Computed values

α-cristobalite SiO2(101) with 4.9 single silanols per nm², O atom (in a molecule with no bond to the surface; bonded to H and C; donating an H bond to O) of intact adsorbed CF3COOH, coverage 0.61 per nm² by HSE06 ΔSCF on r2SCAN+rVV10 geometries (remark: not checked against measurements) -> change in oxygen 1s binding energy from that of oxygen bonded to hydrogen and carbon in CF₃COOH vapor -1.21 eV
InGaZnO₄ (amorphous, 6.9 surface OH per nm²), O atom (in HMoO3; bonded to H and Mo; accepting an H bond from O, donating an H bond to O) of the adsorbed product of the step O-MoO2Cl* + H2O → O-MoO2(OH)* + HCl (earlier: MoO2Cl2 binds at O-H and loses Cl as HCl), adsorbed at a surface density of 0.86 × 10¹⁴ per cm² by HSE06 ΔSCF on r2SCAN+rVV10 geometries (remark: not checked against measurements; one small patch, and a learned potential made the glass; the surface is metastable, as it has a lower form; the product may have lower forms) -> chemical shift ΔE_b of the oxygen 1s binding energy relative to oxygen bonded to molybdenum in MoO₂Cl₂ vapour -1.90 eV
amorphous In-Zn oxide (In:Zn = 1:5), O atom (of a hydroxyl; neighbours Zn at 2.02 Å (which has 4 O), Zn at 2.04 Å (4 O), Zn at 2.20 Å (5 O); H at 0.972 Å; 0.97 Å from the defect) at interstitial H (charge +1; as a hydroxyl; nearest metals Zn at 2.4 Å, Zn at 2.4 Å, Zn at 2.6 Å, Zn at 2.7 Å and Zn at 2.7 Å) by HSE06 ΔSCF on r2SCAN geometries (remark: a learned potential made the glass; without the cell's charged background, about 0.2 eV higher per unit of positive charge) -> O 1s chemical shift in binding energy, referenced to the average of all O sites in the defect-free film 1.91 eV
Al₂O₃ layer on the (0001) surface of GaN, O atom (bonded to 3 Al at 1.74 to 1.88 Å; 2.7 Å from the defect's centre; 2.9 Å into the amorphous Al2O3 from the interface at the Ga face (0001) of GaN) at an O vacancy (charge 0; 4.8 Å into the amorphous Al2O3 from the interface at the Ga face (0001) of GaN) in a stack by r2SCAN ΔSCF on HSE06 geometries (remark: atoms' shifts narrowly missed their lab check; one small model of the interface; the glass has partly ordered) -> O 1s CLS vs. the same atom with the defect absent -0.28 eV
Si(001)-supported HfO₂/SiO₂ containing Al dopants, O atom (bonded to 2 Si at 1.62 to 1.63 Å with an angle of 143°; 3.3 Å from the defect's centre; 1.0 Å into the amorphous SiO2 from the Si/SiO2 interface at the channel's lower face) at a Si dangling bond (backed by three Si) (charge +1; 1.0 Å into the Si from the Si/SiO2 interface at the channel's lower face) in a stack by r2SCAN ΔSCF on HSE06 geometries (remark: atoms' shifts narrowly missed their lab check; one small model of the interface; a final state kept from drawing electrons into an empty level) -> O 1s core-level shift relative to the mean binding energy inside the defect-free amorphous SiO₂ on the channel's upper face -0.67 eV
amorphous In-Ga-Zn oxide (In:Ga:Zn = 5:1:3), O atom (neighbours Ga at 1.82 Å (which has 4 O), In at 2.08 Å (5 O), In at 2.18 Å (6 O)), defect-free, quenched sample 3 by HSE06 ΔSCF on r2SCAN geometries (remark: not checked against measurements; a learned potential made the glass) -> O 1s chemical shift in binding energy, referenced to the average of all O sites in the defect-free film -0.01 eV
pristine NiAl (110) facet, O atom (in CO; bonded to C) of reacted Mo(CO)6 (split into C5MoO5 (on Al and Ni) and CO (on Ni)), adsorbed at a surface density of 1.08 × 10¹⁴ per cm² by r2SCAN ΔSCF on r2SCAN+rVV10 geometries (remark: not checked against measurements; other products may be lower) -> O 1s XPS chemical shift (work function of the adsorbate-free surface added) from O bound to C in gas-phase molybdenum hexacarbonyl -2.62 eV, initial-state part of the O 1s shift (relative to O bonded to C in gaseous hexacarbonylmolybdenum, after adding the adsorbate-free surface's work function) -0.19 eV, final-state (screening) part of the O 1s shift (relative to O bonded to C in gaseous hexacarbonylmolybdenum, after adding the adsorbate-free surface's work function) -2.43 eV
TaN(001)/a-HfO₂/TaN(001) stack with 4.8 extra O atoms per nm², O atom (bonded to 4 Hf at 2.14 to 2.33 Å; 4.2 Å into the amorphous HfO2 from the electrode's outer plane) in a stack by PBEsol ΔSCF on r2SCAN geometries (remark: atoms' shifts narrowly missed their lab check; one small model of the interface; the stack has a lower, rebuilt form; the shift's zero is unsure by a few tenths of an eV) -> ΔBE(O 1s) vs. the mean in amorphous HfO₂ at 3–5.5 Å from the metal 0.16 eV, O 1s binding energy shift due to initial-state effects, relative to the mean over O atoms in the amorphous HfO₂ lying 3 to 5.5 Å from the metal 0.12 eV, final-state term of ΔE_B(O 1s) relative to the mean line 3–5.5 Å from the metal in a-HfO₂ 0.04 eV
amorphous Ga2O3, O atom (neighbours Ga at 1.76 Å (which has 4 O), Ga at 1.84 Å (4 O), Ga at 2.31 Å (5 O); 2.77 Å from the defect) at an O vacancy (charge +2; the missing O was bonded to 3 Ga; nearest metals Ga at 2.1 Å, Ga at 2.4 Å, Ga at 3.0 Å, Ga at 3.2 Å and Ga at 3.5 Å) by HSE06 ΔSCF on r2SCAN geometries (remark: not checked against measurements; a learned potential made the glass; the structure isn't a minimum in HSE06; includes a lasting rearrangement of the glass; without the cell's charged background, about 0.2 eV higher per unit of positive charge) -> O 1s chemical shift in binding energy, referenced to the average of all O sites in the defect-free film 0.02 eV
non-crystalline In-Ga oxide of metal composition In:Ga = 1:5, O atom (neighbours Ga at 1.87 Å (which has 4 O), Ga at 2.01 Å (5 O), Ga at 2.09 Å (5 O), In at 2.34 Å (6 O); 2.43 Å from the defect) at interstitial H (charge -1; as H on metal; nearest metals Ga at 1.7 Å, In at 2.3 Å, Ga at 2.5 Å, In at 2.8 Å and In at 3.1 Å) by HSE06 ΔSCF on r2SCAN geometries (remark: not checked against measurements; a learned potential made the glass; usually not the lowest form at this charge; without the cell's charged background, about 0.2 eV higher per unit of positive charge) -> O 1s chemical shift in binding energy, referenced to the average of all O sites in the defect-free film -0.41 eV
all-amorphous SiO₂-on-InGaZnO₄ stack, O atom (bonded to 1 Ga at 1.86 Å and 2 In at 2.15 to 2.34 Å; 2.8 Å from the defect's centre; 1.6 Å into the amorphous InGaZnO4 from the interface) at an O vacancy with added H (charge +1; 0.4 Å into the amorphous SiO2 from the interface) in a stack by PBEsol ΔSCF on HSE06 geometries (remark: atoms' shifts narrowly missed their lab check; one small model of the interface) -> O 1s core-level shift with respect to the mean binding energy in the interior of a-InGaZnO₄ without the defect 0.11 eV, O 1s core-level shift in the initial-state approximation, relative to the average for atoms inside the amorphous InGaZnO₄ in the absence of the defect 0.19 eV, core-hole relaxation contribution to the O 1s chemical shift vs. the defect-free a-InGaZnO₄ interior average -0.08 eV
TiN(001)/a-HfO₂/a-SiO₂/TiN(001) with 1.7 nm⁻² of excess O, O atom (bonded to 3 Hf at 2.11 to 2.13 Å; 2.7 Å from the defect's centre; 4.3 Å into the amorphous HfO2 from the electrode's outer plane) at H on O's site (2.1 Å into the amorphous HfO2 from the electrode's outer plane) in a stack by r2SCAN ΔSCF (remark: atoms' shifts narrowly missed their lab check; one small model of the interface; the shift's zero is unsure by a few tenths of an eV) -> O 1s XPS chemical shift from the mean binding energy 3–5.5 Å from the metal electrode in defect-free amorphous HfO₂ 0.18 eV